Relaxed structures from a DFT study of Cl on C's site next to Mg on Si's site in SiC (P63mc)

They can include metastable forms and reference structures, such as a clean host or a free molecule. Learned potentials proposed many of the starting structures, and made any amorphous part.

A periodic cell (C199ClMgSi199, net moment 1 μB), relaxed in DD-r2SCAN (15.1% exact exchange):
400
Lattice="15.3472 0 0 -7.6736 13.291 0 0 0 20.0951" pbc="T T T"
Si 7.673 2.659 -0.001
Si 6.139 5.317 -0.001
Si 9.206 5.317 0
Si 4.605 7.975 -0.001
Si 7.672 7.974 -0.001
Si 10.74 7.975 -0.001
Si 6.138 10.631 -0.001
Si 9.207 10.631 -0.002
C 6.138 0 1.881
C 9.206 -0.001 1.879
C 1.535 2.657 1.879
C 4.605 2.659 1.881
C 7.671 2.659 1.882
C 10.738 2.659 1.879
C 13.809 2.657 1.878
C -0.002 5.318 1.88
C 3.07 5.318 1.882
C 6.138 5.317 1.884
C 9.205 5.317 1.884
C 12.274 5.318 1.879
C -1.537 7.977 1.878
C 1.535 7.976 1.88
C 4.603 7.974 1.884
C 7.672 7.974 1.884
C 10.74 7.976 1.882
C -3.071 10.633 1.881
C -0.001 10.633 1.881
C 3.068 10.631 1.881
C 6.138 10.63 1.882
C 9.207 10.631 1.881
C -4.604 13.289 1.878
C 4.601 13.288 1.878
C 7.673 13.288 1.879
Si -0.003 1.768 2.497
Si 3.073 1.768 2.498
Si 6.139 1.771 2.509
Si 9.204 1.771 2.506
Si 12.27 1.769 2.498
Si -1.54 4.43 2.497
Si 1.536 4.431 2.497
Si 4.604 4.43 2.509
Si 7.672 4.43 2.512
Si 10.739 4.431 2.508
Si -3.072 7.092 2.505
Si -0.002 7.095 2.497
Si 3.069 7.09 2.508
Si 6.138 7.088 2.512
Si 9.206 7.089 2.512
Si -4.606 9.747 2.51
Si -1.536 9.749 2.507
Si 1.533 9.748 2.508
Si 4.603 9.746 2.511
Si 7.672 9.746 2.512
Si -6.138 12.402 2.504
Si -3.069 12.404 2.507
Si -0.001 12.405 2.508
Si 3.065 12.403 2.506
Si 6.136 12.402 2.506
C -0.005 1.769 4.387
C 3.077 1.765 4.388
C 6.137 1.771 4.398
C 9.2 1.769 4.392
C 12.263 1.764 4.385
C -1.541 4.43 4.388
C 1.533 4.431 4.39
C 4.601 4.43 4.402
C 7.671 4.43 4.402
C 10.739 4.431 4.397
C -3.072 7.094 4.392
C -0.003 7.101 4.388
C 3.067 7.089 4.4
C 6.137 7.088 4.403
C 9.206 7.089 4.402
C -4.605 9.747 4.399
C -1.536 9.75 4.398
C 1.532 9.747 4.398
C 4.602 9.746 4.401
C 7.672 9.746 4.402
C -6.136 12.401 4.391
C -3.068 12.404 4.397
C -0.002 12.404 4.397
C 3.062 12.4 4.391
C 6.136 12.402 4.393
Si 9.205 -0.001 5.019
Si 1.547 2.645 4.972
Si 13.788 2.644 4.983
Si 4.607 2.656 5.018
Si 7.67 2.656 5.021
Si 10.73 2.655 5.013
Si -0.006 5.335 4.968
Si 3.07 5.319 5.015
Si 6.138 5.316 5.024
Si 9.206 5.317 5.024
Si 12.27 5.325 5.01
Si -1.542 7.982 5.014
Si 1.534 7.98 5.015
Si 4.604 7.975 5.022
Si 7.672 7.975 5.024
Si 10.74 7.977 5.02
Si -6.139 10.631 5.021
Si -3.071 10.634 5.019
Si -0.002 10.635 5.02
Si 3.066 10.633 5.019
Si 6.138 10.632 5.023
Si -4.603 13.283 5.016
Si -1.534 13.289 5.018
Si 4.594 13.282 5.012
Si 7.675 13.281 5.008
C 1.542 2.649 6.875
C 13.783 2.643 6.886
C 4.598 2.654 6.902
C 7.665 2.656 6.902
C 10.727 2.652 6.883
C -3.073 5.333 6.885
C -0.006 5.333 6.873
C 3.063 5.318 6.906
C 6.134 5.314 6.909
C 9.205 5.316 6.908
C -4.607 7.979 6.903
C -1.536 7.98 6.901
C 1.528 7.975 6.903
C 4.6 7.973 6.907
C 7.671 7.974 6.907
C -6.137 10.631 6.904
C -3.069 10.635 6.903
C -0.001 10.634 6.904
C 3.063 10.629 6.901
C 6.137 10.632 6.907
C -7.665 13.279 6.878
C -4.602 13.29 6.899
C -1.533 13.289 6.899
C 1.531 13.289 6.902
C 4.59 13.282 6.881
Si -0.017 3.538 7.193
Si 13.81 0.832 7.536
Si 1.529 0.863 7.521
Si 4.609 0.879 7.532
Si 7.673 0.885 7.535
Si 10.743 0.887 7.529
Si 3.076 3.547 7.527
Si 6.136 3.54 7.541
Si 9.199 3.541 7.537
Si 12.229 3.569 7.537
Si -1.554 6.214 7.517
Si 1.537 6.212 7.522
Si 4.605 6.204 7.538
Si 7.671 6.202 7.538
Si 10.736 6.21 7.541
Si -3.077 8.866 7.532
Si -0.004 8.869 7.533
Si 3.068 8.863 7.532
Si 6.138 8.861 7.537
Si 9.206 8.862 7.537
Si -4.604 11.515 7.539
Si -1.535 11.52 7.535
Si 1.534 11.521 7.535
Si 4.598 11.515 7.536
Si 7.676 11.512 7.541
C 13.816 0.665 9.336
C 12.09 3.661 9.339
C 1.533 0.827 9.401
C 4.624 0.871 9.415
C 7.676 0.884 9.425
C 10.748 0.889 9.419
C 6.134 3.54 9.428
C 9.16 3.545 9.425
Cl 0.061 3.577 9.4
C 3.105 3.566 9.409
C -1.559 6.234 9.419
C 1.538 6.23 9.426
C 4.596 6.202 9.427
C 7.663 6.204 9.426
C 10.721 6.242 9.429
C -3.08 8.872 9.423
C -0.003 8.87 9.427
C 3.069 8.857 9.423
C 6.135 8.853 9.426
C 9.204 8.86 9.426
C -4.595 11.505 9.427
C -1.533 11.517 9.426
C 1.534 11.52 9.425
C 4.581 11.476 9.424
C 7.695 11.48 9.428
Si 9.217 0.006 10.046
Si 7.66 2.657 10.05
Si 10.708 2.686 10.025
Si 6.136 5.311 10.049
Si 9.199 5.319 10.044
Si 12.23 5.317 10.042
Si 4.606 7.974 10.049
Si 7.671 7.973 10.047
Si 3.063 10.625 10.05
Si 6.14 10.625 10.044
Si 4.611 13.248 10.025
Si -1.523 13.286 10.048
Si 7.653 13.254 10.037
Mg 13.517 2.485 10.149
Si 4.622 2.635 10.067
Si 3.076 5.318 10.061
Si -1.556 8.02 10.053
Si 1.545 8.017 10.055
Si 10.728 7.988 10.051
Si -6.132 10.62 10.051
Si -3.068 10.637 10.05
Si 0.001 10.645 10.05
Si -4.578 13.275 10.063
Si -0.017 5.637 10.164
Si 2.035 2.354 10.269
C 0.005 0 11.933
C 6.142 0 11.935
C 9.213 0.002 11.931
C 12.283 0.004 11.929
C 7.678 2.657 11.935
C 10.748 2.661 11.929
C -3.071 5.322 11.934
C 3.069 5.316 11.937
C 6.139 5.319 11.933
C 9.207 5.318 11.931
C -4.605 7.98 11.935
C -1.536 7.983 11.936
C 1.535 7.983 11.938
C 4.603 7.976 11.932
C 7.673 7.975 11.932
C -6.136 10.628 11.936
C -3.065 10.631 11.934
C 0.002 10.636 11.935
C 3.069 10.634 11.934
C 6.14 10.633 11.931
C 1.53 2.661 11.998
C 4.628 2.664 11.952
C -0.004 5.336 11.959
C -4.597 13.267 11.95
C -1.529 2.665 12.143
Si -0.02 1.77 12.6
Si 3.098 1.755 12.57
Si 6.153 1.773 12.572
Si 9.218 1.776 12.558
Si 12.285 1.778 12.604
Si -1.554 4.416 12.597
Si 1.542 4.434 12.578
Si 4.615 4.429 12.57
Si 7.676 4.429 12.56
Si 10.743 4.428 12.561
Si -3.076 7.088 12.564
Si -0.002 7.122 12.595
Si 3.073 7.093 12.566
Si 6.141 7.09 12.56
Si 9.208 7.089 12.56
Si -4.604 9.749 12.566
Si 7.674 9.748 12.559
Si -1.534 9.756 12.567
Si 1.539 9.759 12.568
Si 4.607 9.751 12.56
Si -6.141 12.399 12.567
Si -3.063 12.398 12.571
Si 0.006 12.41 12.562
Si 3.078 12.412 12.558
Si 6.141 12.41 12.56
C 0.02 1.759 14.489
C 3.084 1.766 14.466
C 6.145 1.77 14.459
C 9.208 1.774 14.452
C 12.259 1.762 14.49
C 1.533 4.433 14.461
C 4.604 4.432 14.457
C 7.674 4.431 14.451
C 10.745 4.431 14.456
C -1.534 4.457 14.485
C -3.07 7.094 14.455
C 0.002 7.098 14.468
C 3.07 7.09 14.454
C 6.139 7.089 14.45
C 9.209 7.089 14.451
C -4.602 9.749 14.455
C -1.533 9.749 14.455
C 1.536 9.749 14.455
C 4.605 9.747 14.451
C 7.674 9.747 14.451
C -6.136 12.402 14.458
C -3.063 12.403 14.459
C 0.004 12.406 14.453
C 3.071 12.404 14.452
C 6.14 12.407 14.456
Si 6.143 -0.001 15.076
Si 9.212 0.002 15.071
Si -1.532 2.658 15.066
Si 1.544 2.65 15.083
Si 4.61 2.656 15.078
Si 7.677 2.658 15.073
Si 10.739 2.657 15.084
Si -3.071 5.324 15.084
Si -0.001 5.321 15.09
Si 3.07 5.317 15.078
Si 6.141 5.317 15.073
Si 9.21 5.317 15.072
Si -4.605 7.977 15.073
Si -1.539 7.98 15.079
Si 1.54 7.981 15.08
Si 4.607 7.977 15.072
Si 7.674 7.976 15.071
Si -6.138 10.633 15.073
Si -3.068 10.634 15.076
Si 0.002 10.636 15.074
Si 3.072 10.636 15.072
Si 6.141 10.636 15.071
Si -7.668 13.287 15.086
Si -4.6 13.288 15.077
Si 4.602 13.288 15.084
C 6.141 0 16.959
C 9.21 0.001 16.956
C -1.534 2.66 16.959
C 1.541 2.661 16.966
C 4.608 2.66 16.961
C 7.675 2.66 16.958
C 10.739 2.662 16.966
C 0.004 5.32 16.968
C 3.071 5.318 16.96
C 6.14 5.318 16.957
C 9.207 5.318 16.957
C 12.274 5.32 16.966
C -4.605 7.975 16.957
C -1.535 7.976 16.96
C 1.537 7.976 16.96
C 4.605 7.975 16.956
C 7.673 7.975 16.956
C -6.139 10.631 16.958
C -3.069 10.632 16.959
C 0.001 10.634 16.957
C 3.071 10.633 16.957
C 6.139 10.632 16.957
C -4.603 13.289 16.961
C 4.605 13.286 16.966
C 7.674 13.286 16.968
Si 1.536 0.885 17.586
Si 4.605 0.886 17.585
Si 7.675 0.887 17.584
Si 10.744 0.887 17.586
Si 13.813 0.887 17.585
Si 0 3.543 17.585
Si 3.073 3.545 17.588
Si 6.141 3.545 17.585
Si 9.207 3.547 17.588
Si 12.278 3.545 17.585
Si -1.536 6.203 17.587
Si 1.538 6.204 17.589
Si 4.606 6.204 17.584
Si 7.674 6.203 17.584
Si 10.74 6.204 17.587
Si -3.072 8.861 17.585
Si 0 8.863 17.585
Si 3.072 8.862 17.584
Si 6.14 8.861 17.583
Si 9.207 8.861 17.584
Si -4.605 11.518 17.585
Si -1.534 11.519 17.585
Si 1.536 11.52 17.583
Si 4.606 11.517 17.587
Si 7.673 11.516 17.588
C 1.535 0.885 19.475
C 4.605 0.886 19.474
C 7.673 0.887 19.474
C 10.742 0.886 19.475
C 13.812 0.885 19.475
C 0 3.545 19.475
C 3.071 3.546 19.477
C 6.139 3.546 19.475
C 9.206 3.547 19.476
C 12.276 3.545 19.475
C -1.536 6.204 19.476
C 1.536 6.204 19.477
C 4.605 6.203 19.474
C 7.672 6.203 19.475
C 10.74 6.204 19.476
C -3.071 8.861 19.474
C 0 8.861 19.474
C 3.07 8.861 19.474
C 6.139 8.86 19.474
C 9.207 8.86 19.474
C -4.605 11.517 19.474
C -1.535 11.519 19.474
C 1.535 11.519 19.473
C 4.604 11.516 19.476
C 7.673 11.516 19.476
Si 6.139 0 20.093
Si 9.208 0 20.092
Si 1.535 2.658 20.09
Si 4.606 2.659 20.092
Si 10.741 2.659 20.091
Si 13.811 2.658 20.089
Si -0.001 5.317 20.09
Si 3.071 5.318 20.093
Si 12.275 5.317 20.091
Si -1.536 7.976 20.091
Si 1.536 7.976 20.092
Si -3.07 10.633 20.093
Si 0 10.634 20.092
Si 3.069 10.632 20.093
Si -4.604 13.29 20.09
Si 4.603 13.289 20.091
Si 7.673 13.289 20.09

A periodic cell (C199ClMgSi199, charge -1), relaxed in DD-r2SCAN (15.1% exact exchange):
400
Lattice="15.3472 0 0 -7.6736 13.291 0 0 0 20.0951" pbc="T T T"
Si 7.672 2.66 -0.001
Si 6.139 5.317 -0.001
Si 9.206 5.318 0.001
Si 4.605 7.975 -0.002
Si 7.673 7.974 0
Si 10.74 7.975 -0.001
Si 6.139 10.631 -0.001
Si 9.207 10.631 -0.002
C 6.138 0 1.881
C 9.206 0 1.878
C 1.534 2.657 1.878
C 4.604 2.659 1.88
C 7.671 2.659 1.882
C 10.738 2.659 1.879
C 13.809 2.657 1.877
C -0.002 5.318 1.879
C 3.07 5.318 1.881
C 6.137 5.317 1.884
C 9.205 5.317 1.884
C 12.273 5.318 1.88
C -1.537 7.978 1.878
C 1.534 7.976 1.879
C 4.603 7.975 1.883
C 7.672 7.974 1.884
C 10.74 7.976 1.882
C -3.071 10.633 1.881
C -0.001 10.633 1.88
C 3.068 10.631 1.881
C 6.138 10.63 1.882
C 9.207 10.631 1.881
C -4.604 13.289 1.877
C 4.601 13.288 1.878
C 7.672 13.288 1.878
Si -0.003 1.769 2.498
Si 3.072 1.769 2.5
Si 6.138 1.772 2.51
Si 9.203 1.771 2.508
Si 12.271 1.769 2.5
Si -1.54 4.43 2.498
Si 1.535 4.431 2.498
Si 4.604 4.43 2.511
Si 7.671 4.43 2.514
Si 10.739 4.431 2.509
Si -3.073 7.092 2.506
Si -0.002 7.095 2.498
Si 3.069 7.09 2.508
Si 6.138 7.088 2.514
Si 9.206 7.089 2.513
Si -4.606 9.747 2.511
Si -1.537 9.749 2.509
Si 1.533 9.748 2.509
Si 4.603 9.747 2.512
Si 7.672 9.746 2.513
Si -6.138 12.402 2.506
Si -3.07 12.404 2.508
Si -0.001 12.405 2.508
Si 3.065 12.403 2.506
Si 6.136 12.402 2.506
C -0.005 1.769 4.386
C 3.075 1.766 4.387
C 6.136 1.771 4.397
C 9.199 1.77 4.393
C 12.263 1.765 4.385
C -1.541 4.43 4.388
C 1.533 4.432 4.388
C 4.601 4.43 4.4
C 7.67 4.43 4.403
C 10.739 4.431 4.397
C -3.072 7.095 4.393
C -0.004 7.101 4.387
C 3.066 7.091 4.397
C 6.136 7.087 4.404
C 9.206 7.089 4.402
C -4.605 9.748 4.399
C 1.532 9.747 4.397
C 4.602 9.746 4.401
C 7.672 9.746 4.402
C -1.537 9.75 4.398
C -6.137 12.402 4.39
C -3.069 12.404 4.395
C -0.001 12.403 4.394
C 3.062 12.401 4.391
C 6.134 12.402 4.391
Si 9.205 -0.001 5.021
Si 1.546 2.646 4.978
Si 13.789 2.645 4.988
Si 4.605 2.656 5.023
Si 7.668 2.656 5.025
Si 10.729 2.655 5.016
Si -0.005 5.335 4.972
Si 3.069 5.32 5.015
Si 6.136 5.315 5.029
Si 9.205 5.317 5.027
Si 12.27 5.325 5.012
Si -1.542 7.983 5.016
Si 1.534 7.98 5.017
Si 4.603 7.976 5.024
Si 7.671 7.975 5.027
Si 10.739 7.978 5.023
Si -6.139 10.633 5.025
Si -3.072 10.636 5.023
Si -0.002 10.636 5.021
Si 3.066 10.633 5.021
Si 6.137 10.633 5.025
Si -4.603 13.284 5.021
Si -1.534 13.289 5.018
Si 4.594 13.283 5.013
Si 7.674 13.281 5.009
C 3.071 0 6.898
C 13.783 2.645 6.887
C 1.539 2.65 6.873
C 4.595 2.654 6.901
C 7.663 2.656 6.904
C 10.726 2.653 6.884
C -3.075 5.334 6.886
C -0.007 5.335 6.873
C 3.063 5.321 6.899
C 6.132 5.312 6.91
C 9.204 5.316 6.908
C -4.608 7.98 6.904
C -1.537 7.982 6.902
C 1.528 7.976 6.902
C 4.6 7.974 6.907
C 7.671 7.974 6.909
C -6.137 10.632 6.905
C -3.07 10.637 6.904
C -0.001 10.634 6.903
C 3.063 10.629 6.901
C 6.136 10.632 6.907
C -7.668 13.279 6.873
C -1.531 13.288 6.893
C 1.531 13.289 6.902
C 4.589 13.282 6.881
Si -0.016 3.539 7.212
Si 13.811 0.832 7.537
Si 1.525 0.864 7.53
Si 4.612 0.877 7.535
Si 7.672 0.885 7.537
Si 10.743 0.887 7.53
Si 9.196 3.54 7.541
Si 3.072 3.55 7.536
Si 12.23 3.568 7.54
Si -1.555 6.215 7.52
Si 1.538 6.212 7.524
Si 4.602 6.202 7.54
Si 7.668 6.2 7.542
Si 10.734 6.211 7.543
Si -3.078 8.869 7.535
Si -0.004 8.869 7.534
Si 3.068 8.863 7.534
Si 6.137 8.861 7.539
Si 9.205 8.864 7.541
Si -1.536 11.522 7.537
Si 1.533 11.521 7.536
Si 4.598 11.516 7.538
Si 7.676 11.515 7.543
Si 6.129 3.537 7.554
Si -4.604 11.522 7.552
C 13.813 0.666 9.337
C 12.089 3.66 9.34
C 1.517 0.822 9.389
C 4.647 0.856 9.402
C 7.68 0.883 9.426
C 10.748 0.889 9.419
C 6.121 3.53 9.437
C 9.158 3.544 9.426
Cl 0.071 3.585 9.398
C 3.097 3.585 9.397
C -1.563 6.238 9.418
C 1.535 6.235 9.426
C 4.595 6.203 9.428
C 7.66 6.202 9.428
C 10.719 6.243 9.429
C -3.081 8.874 9.424
C -0.003 8.871 9.427
C 3.068 8.858 9.424
C 6.134 8.853 9.426
C 9.203 8.862 9.427
C -4.593 11.517 9.435
C -1.53 11.513 9.426
C 1.535 11.519 9.426
C 4.581 11.476 9.425
C 7.693 11.48 9.429
Si 9.217 0.007 10.046
Si 10.708 2.686 10.026
Si 6.129 5.3 10.049
Si 9.196 5.318 10.044
Si 12.229 5.317 10.042
Si 4.605 7.971 10.05
Si 7.67 7.973 10.047
Si 3.063 10.624 10.05
Si 6.142 10.627 10.045
Si -1.521 13.284 10.046
Si 4.612 13.251 10.025
Si 7.659 13.261 10.033
Si 3.096 0.037 10.086
Mg 13.534 2.494 10.144
Si 4.571 2.605 10.093
Si 7.649 2.657 10.05
Si 3.072 5.311 10.057
Si -1.558 8.02 10.053
Si 1.543 8.014 10.056
Si 10.727 7.99 10.051
Si -6.126 10.629 10.05
Si -3.073 10.644 10.051
Si 0 10.644 10.051
Si -0.018 5.633 10.16
Si 2.135 2.298 10.314
C 0.007 0.002 11.933
C 9.214 0 11.933
C 12.282 0.002 11.929
C 7.683 2.655 11.936
C 10.747 2.66 11.929
C -3.072 5.322 11.934
C 3.069 5.315 11.937
C 6.14 5.322 11.934
C 9.207 5.318 11.932
C -4.605 7.981 11.936
C -1.536 7.983 11.937
C 1.536 7.984 11.939
C 4.603 7.976 11.933
C 7.672 7.975 11.932
C -3.061 10.626 11.936
C 0.004 10.635 11.936
C 3.07 10.633 11.934
C 6.139 10.633 11.932
C 9.208 10.626 11.936
C -1.53 13.289 11.937
C 1.507 2.676 12.008
C 4.656 2.675 11.973
C -0.006 5.34 11.957
C -4.592 13.237 11.97
C -1.537 2.664 12.143
Si 3.098 1.755 12.501
Si -0.018 1.779 12.596
Si 6.156 1.776 12.576
Si 9.218 1.776 12.556
Si 12.284 1.778 12.6
Si -1.552 4.415 12.593
Si 1.537 4.428 12.576
Si 4.619 4.426 12.572
Si 7.672 4.427 12.558
Si 10.743 4.428 12.559
Si -3.076 7.089 12.562
Si -0.002 7.12 12.59
Si 3.072 7.089 12.564
Si 6.141 7.089 12.557
Si 9.208 7.089 12.558
Si 7.675 9.747 12.557
Si -4.603 9.753 12.564
Si -1.534 9.754 12.565
Si 1.539 9.757 12.567
Si 4.607 9.75 12.559
Si -6.136 12.397 12.568
Si -3.063 12.392 12.575
Si 0.005 12.41 12.561
Si 3.079 12.411 12.557
Si 6.144 12.412 12.557
C 3.085 1.764 14.447
C 0.018 1.758 14.49
C 6.149 1.766 14.465
C 9.21 1.773 14.452
C 12.259 1.761 14.49
C 1.533 4.436 14.463
C 4.603 4.434 14.461
C 7.674 4.43 14.452
C 10.745 4.431 14.456
C -1.533 4.457 14.484
C -3.07 7.094 14.454
C 0.002 7.098 14.466
C 3.07 7.091 14.454
C 6.14 7.089 14.45
C 9.209 7.089 14.451
C -4.602 9.749 14.456
C -1.532 9.748 14.456
C 1.537 9.749 14.456
C 4.606 9.747 14.451
C 7.674 9.746 14.451
C -6.138 12.401 14.462
C -3.058 12.401 14.464
C 0.006 12.404 14.454
C 3.071 12.403 14.452
C 6.14 12.407 14.456
Si 3.075 0.005 15.067
Si 9.212 0.002 15.069
Si 1.552 2.646 15.07
Si -1.53 2.657 15.062
Si 4.603 2.65 15.067
Si 7.677 2.657 15.073
Si 10.74 2.656 15.082
Si -3.07 5.323 15.082
Si 0.001 5.32 15.087
Si 3.07 5.317 15.077
Si 6.139 5.316 15.072
Si 9.209 5.316 15.07
Si -4.605 7.978 15.071
Si -1.538 7.979 15.077
Si 1.54 7.98 15.077
Si 4.607 7.976 15.07
Si 7.674 7.976 15.069
Si -6.138 10.635 15.072
Si -3.067 10.635 15.075
Si 0.002 10.636 15.073
Si 3.073 10.635 15.071
Si 6.141 10.636 15.069
Si -7.668 13.288 15.084
Si -1.529 13.289 15.078
Si 4.603 13.288 15.082
C 6.142 -0.001 16.963
C 9.21 0.001 16.957
C -1.535 2.66 16.959
C 1.541 2.66 16.962
C 4.608 2.659 16.959
C 7.676 2.66 16.959
C 10.739 2.662 16.966
C 0.004 5.321 16.968
C 3.071 5.319 16.962
C 6.14 5.318 16.958
C 9.207 5.318 16.957
C 12.274 5.32 16.966
C -4.605 7.975 16.957
C -1.535 7.976 16.96
C 1.537 7.976 16.96
C 4.605 7.975 16.956
C 7.674 7.974 16.956
C -6.139 10.631 16.959
C -3.068 10.631 16.96
C 0.001 10.633 16.958
C 3.071 10.633 16.957
C 6.14 10.631 16.957
C -4.602 13.289 16.959
C 4.605 13.286 16.966
C 7.674 13.286 16.969
Si 1.537 0.886 17.582
Si 4.605 0.887 17.582
Si 7.675 0.887 17.584
Si 10.744 0.887 17.584
Si 13.814 0.887 17.583
Si 0.002 3.542 17.581
Si 3.073 3.544 17.584
Si 6.14 3.544 17.583
Si 9.207 3.547 17.587
Si 12.279 3.544 17.584
Si -1.536 6.203 17.586
Si 1.538 6.203 17.588
Si 4.606 6.203 17.583
Si 7.674 6.203 17.583
Si 10.74 6.204 17.586
Si -3.071 8.861 17.585
Si 0 8.862 17.584
Si 3.072 8.862 17.583
Si 6.14 8.861 17.582
Si 9.208 8.861 17.583
Si -4.605 11.519 17.583
Si -1.534 11.519 17.585
Si 1.536 11.52 17.582
Si 4.606 11.517 17.586
Si 7.674 11.517 17.586
C 1.535 0.885 19.474
C 4.605 0.886 19.474
C 7.674 0.887 19.474
C 10.742 0.886 19.474
C 13.812 0.886 19.474
C 0 3.545 19.474
C 3.071 3.546 19.475
C 6.139 3.546 19.474
C 9.206 3.547 19.477
C 12.276 3.545 19.475
C -1.536 6.204 19.476
C 1.536 6.204 19.477
C 4.605 6.203 19.475
C 7.673 6.203 19.475
C 10.74 6.204 19.476
C -3.072 8.86 19.475
C 0 8.861 19.473
C 3.07 8.861 19.473
C 6.139 8.86 19.474
C 9.207 8.86 19.474
C -4.605 11.517 19.474
C -1.535 11.518 19.475
C 1.535 11.519 19.473
C 4.604 11.516 19.475
C 7.673 11.516 19.476
Si 3.07 -0.001 20.09
Si 6.139 0.001 20.092
Si 9.208 0.001 20.092
Si 12.277 -0.001 20.09
Si 1.535 2.658 20.088
Si 4.605 2.659 20.091
Si 10.741 2.659 20.091
Si 13.811 2.658 20.088
Si -0.001 5.317 20.089
Si 3.071 5.317 20.092
Si 12.275 5.317 20.091
Si -1.537 7.976 20.091
Si 1.535 7.976 20.091
Si -3.071 10.633 20.093
Si 0 10.633 20.092
Si 3.07 10.632 20.093
Si -7.674 13.29 20.09
